DFT results

* Rh2GeBi in Pmc21: r2SCAN meta-GGA mean imaginary part of the interband dielectric function from 800 to 2500 nm 26
* BaCuGa<sub>2</sub>Si in Imm2: r2SCAN meta-GGA mean imaginary part of the interband dielectric function from 800 to 2500 nm 26